Computed values

r2SCAN+rVV10 predicts that GaScSb2 (space group Pnma) has an energy of formation of -0.45 eV/atom.
r2SCAN+U gives FeY3O6 (space group Cmc21) a shear modulus of 66 GPa and a Young's modulus of 172 GPa.
r²SCAN gives a (112)-oriented surface of Fe6MoTi2 (space group I41/amd) a surface energy of 2.68 J/m2.
HSEsol predicts that NO6Zr2PF6 (space group I41md) has an energy of formation of -2.70 eV/atom.